Calculations on ZnInAsTe (R3m) with phonons at Γ and the response to a field (r2SCAN+rVV10) yield a static dielectric constant used in AMSET of 12.9 and an effective polar optical phonon energy ħω_po of 25 meV.
Calculations on BiRhSe (P2_13) with phonons at Γ and the response to a field (r2SCAN) yield a static dielectric constant used in AMSET of 35.0 and an effective polar optical phonon energy ħω_po of 20 meV.
Calculations on CuHg2AlTe4 (I-4) (temperature: 300, bands: hse06, carriers: holes, doping: 19) with phonons at Γ and the response to a field (r2SCAN+rVV10) yield a static dielectric constant used in AMSET of 16.9 and an effective polar optical phonon energy ħω_po of 12 meV.
Calculations on Cu2InBSe4 (I-4) with phonons at Γ and the response to a field (r2SCAN) yield a static dielectric constant used in AMSET of 11.8 and an effective polar optical phonon energy ħω_po of 25 meV.
With phonons at Γ and the response to a field (r2SCAN), we obtain for wurtzite zinc telluride (P6_3mc) a static dielectric constant used in AMSET of 10.2 and an effective polar optical phonon energy ħω_po of 25 meV.
With phonons at Γ and the response to a field (r2SCAN+rVV10), we obtain for ZnGeAsP (I212121) a static dielectric constant used in AMSET of 13.3 and an effective polar optical phonon energy ħω_po of 39 meV.
With phonons at Γ and the response to a field (r2SCAN), we obtain for MgSbO3 (R3) a static dielectric constant used in AMSET of 50.2 and an effective polar optical phonon energy ħω_po of 59 meV.
Calculations on CsAg(SeO4)2 (C2/m) with phonons at Γ and the response to a field (r2SCAN) yield a static dielectric constant used in AMSET of 7.5 and an effective polar optical phonon energy ħω_po of 22 meV.
With phonons at Γ and the response to a field (r2SCAN+rVV10), we obtain for ordered BeTe0.75Se0.25 (P-4m2) a static dielectric constant used in AMSET of 8.1 and an effective polar optical phonon energy ħω_po of 61 meV.
Calculations on Cs2Sn2O3 (Pnma) with phonons at Γ and the response to a field (r2SCAN+rVV10) yield a static dielectric constant used in AMSET of 7.6 and an effective polar optical phonon energy ħω_po of 26 meV.
Calculations on Li2HgSiSe4 (I-42m) with phonons at Γ and the response to a field (r2SCAN) yield a static dielectric constant used in AMSET of 11.5 and an effective polar optical phonon energy ħω_po of 17 meV.
With phonons at Γ and the response to a field (r2SCAN+rVV10), we obtain for ZnSc2S4 thiospinel a static dielectric constant used in AMSET of 15.2 and an effective polar optical phonon energy ħω_po of 44 meV.
With phonons at Γ and the response to a field (r2SCAN+rVV10), we obtain for SrSn3Se4 (Pm) a static dielectric constant used in AMSET of 35.1 and an effective polar optical phonon energy ħω_po of 18 meV.
With phonons at Γ and the response to a field (r2SCAN+rVV10), we obtain for ordered Hg0.5Zn0.5Te (P-4m2) a static dielectric constant used in AMSET of 16.2 and an effective polar optical phonon energy ħω_po of 12 meV.
With phonons at Γ and the response to a field (r2SCAN+rVV10), we obtain for Cu3TaTe2Se2 (Cmm2) a static dielectric constant used in AMSET of 8.1 and an effective polar optical phonon energy ħω_po of 24 meV.
With phonons at Γ and the response to a field (r2SCAN+rVV10), we obtain for Al2CS (I-42d) a static dielectric constant used in AMSET of 9.9 and an effective polar optical phonon energy ħω_po of 72 meV.
Calculations on KInTe2 (I4/mcm) with phonons at Γ and the response to a field (r2SCAN+rVV10) yield a static dielectric constant used in AMSET of 10.5 and an effective polar optical phonon energy ħω_po of 19 meV.
With phonons at Γ and the response to a field (r2SCAN+rVV10), we obtain for wurtzite-derived Mg2PN3 a static dielectric constant used in AMSET of 9.2 and an effective polar optical phonon energy ħω_po of 93 meV.
Calculations on PS2 (P2_1) with phonons at Γ and the response to a field (r2SCAN+rVV10) yield a static dielectric constant used in AMSET of 7.3 and an effective polar optical phonon energy ħω_po of 26 meV.
With phonons at Γ and the response to a field (r2SCAN+rVV10), we obtain for ordered CuGa0.5Al0.5Te2 (I-4) a static dielectric constant used in AMSET of 11.6 and an effective polar optical phonon energy ħω_po of 29 meV.
With phonons at Γ and the response to a field (r2SCAN+rVV10), we obtain for SnSi2Te6 (C2/c) a static dielectric constant used in AMSET of 12.7 and an effective polar optical phonon energy ħω_po of 13 meV.
Calculations on ordered Mg0.5Zn0.5S (P-4m2) with phonons at Γ and the response to a field (r2SCAN) yield a static dielectric constant used in AMSET of 7.4 and an effective polar optical phonon energy ħω_po of 46 meV.
With phonons at Γ and the response to a field (r2SCAN+rVV10), we obtain for BaHgO2 (R-3m) (temperature: 300, bands: hse06, carriers: electrons, doping: 19) a static dielectric constant used in AMSET of 7.7 and an effective polar optical phonon energy ħω_po of 32 meV.
With phonons at Γ and the response to a field (r2SCAN), we obtain for CuGa3P2Se2 (P-4m2) (temperature: 600, bands: hse06, carriers: holes, doping: 19) a static dielectric constant used in AMSET of 11.6 and an effective polar optical phonon energy ħω_po of 37 meV.